Simulation summary

Al1 In1 Li2 Te4 (space group I$\bar{4}$)
functional: r2SCAN
crystal density: 4.36 g cm⁻³
formation energy ΔE$_{cp}$ relative to the most competing phases: -1 meV atom⁻¹
cohesive energy per atom: 3.10 eV atom⁻¹

barium zirconium borate (space group R$\bar{3}$c), gap: G0W0
functional: MPB, on r²SCAN with the gap of G0W0 from r²SCAN
minimum wavelength for anomalous GVD in a waveguide: 568 nm

Hf4 N4 Nb1 (space group I4/m)
functional: r2SCAN
mean atomic volume: 13 Å³/atom

Al2 N1 Nb3 (space group P4$_{1}$32)
functional: r2SCAN
B$_{0}$: 208 GPa

Ba2 Cu1 Pd1 (space group R3m)
functional: r²SCAN with the coupling to phonons
r2SCAN Sommerfeld coefficient: 11.92 mJ/(mol K²)

Bi4 Se2 Te1 (space group R$\bar{3}$m)
functional: Meep, on r²SCAN+D4
wire-grid PER at 193 nm: 6.4 dB
wire-grid transmittance T at λ = 193 nm: 19 %

Fe2 La2 Se5 (space group Cmc2$_{1}$), gap: own, wavelength: 589, thickness: 500
functional: r²SCAN with independent particles and r²SCAN's gap
spread in the absorption edge across light polarizations: 0.37 eV
α(589 nm): 17.89 per μm
theoretical maximum solar cell efficiency for a film 500 nm thick: 13.2 %
independent-particle electronic dielectric constant: 14.55

Cd1 Mg3 Se4 (space group P$\bar{4}$3m), (2 1 0) face
functional: r²SCAN+rVV10
surface energy γ: 0.8 J/m2

InSb4Te7 (space group P-3m1)
functional: r2SCAN
degree of current spin polarization (negative when minority-spin dominated): 0.00 %
smallest principal value of the plasma frequency tensor: 1.46 eV
highest Drude plasma frequency along any direction: 1.64 eV
ρλ product: 64.7 10⁻¹⁶ Ω m²
resistivity–mean free path product along the most favorable axis: 61.1 10⁻¹⁶ Ω m²
ρλ along the worst axis: 73.2 10⁻¹⁶ Ω m²

Be1 Bi1 P1 Si1 (space group Cc)
functional: G0W0 with spin-orbit coupling
calculated band gap: 0.9 eV

orthorhombic perovskite erbium aluminate
functional: r2SCAN
mean atomic volume: 10 Å³/atom

Rh1 Si1 Ti1 (space group Pnma), (0 1 2) face
functional: r2SCAN
workfunction: 4.2 eV

I-copper tungsten sulfide
functional: a thermal average over PBEsol's bands (fitted to HSE06's, with spin-orbit coupling)
electron conductivity mass m*$_{c}$ from the HSE06 band structure: 1.924 m0

Cl2 S1 Y2 (space group R$\bar{3}$m)
functional: linear response in PBEsol
electron-phonon coupling constant: 0.54

P4 Rh6 Sc1 (space group P$\bar{6}$)
functional: r²SCAN+rVV10
mean atomic volume: 14 Å³/atom

Fe3Al13 (space group R3c)
functional: r2SCAN
ħω_p (r²SCAN): 2.00 eV
line resistivity at 8 nm linewidth and 300 K (square cross-section, r2SCAN): 144.5 uOhm cm
phonon-limited resistivity at 77 K from the Ziman formula (r2SCAN): 24.48 uOhm cm
Drude momentum relaxation time at T = 300 K calculated with r²SCAN: 6.6 fs
phonon-limited (1/ρ)(dρ/dT) at T = 300 K from r2SCAN: 0.383 % per K
r2SCAN electrical resistivity anisotropy ratio (max/min): 2.18